GaMnSn [I4mm], biaxially strained by +0.5% in the (001) plane by DFT-r2SCAN → density of states within about 0.4 eV of the Fermi energy 0.514 states/eV per atom, ω_max(Γ) of the simulation cell 176.0 cm^-1, maximum local spin moment 3.928 μ_B
BaZn2AgGa [I4mm] by r2SCAN+D3(BJ) → density of states within about 0.4 eV of the Fermi energy 0.474 states/eV per atom, formation energy referenced to the I4mm phases of BaZn3Ga and BaAg3Ga -4.759 meV atom⁻¹
Ag3Sb [Pmmn] by r2SCAN+D4 → density of states within about 0.4 eV of the Fermi energy 0.200 states/eV per atom
In4LuSc3 [I4/mmm] by WC → density of states within about 0.4 eV of the Fermi energy 0.860 states/eV per atom
N6Nb5Ta [R32] by DFT (LDA) → density of states within about 0.4 eV of the Fermi energy 0.153 states/eV per atom
Pd4Pt4Ag [I4/mmm] by WC → density of states within about 0.4 eV of the Fermi energy 1.485 states/eV per atom
LaOs2Si2 [I4/mmm] by DFT (LDA) → density of states within about 0.4 eV of the Fermi energy 0.530 states/eV per atom
V2H [I41/amd] by DFT (LDA) → density of states within about 0.4 eV of the Fermi energy 0.703 states/eV per atom